With HSE06 hybrid DFT, we obtain for Be2Cd2STe3 in Pmm2 a calculated E_g of 1.9 eV. Calculations on orthorhombic ZnSiN2 (under biaxial strain of +1% in the (001) plane) with r2SCAN meta-GGA (remark: without LO-TO splitting) yield a highest optical phonon frequency at Γ of 937 cm⁻¹.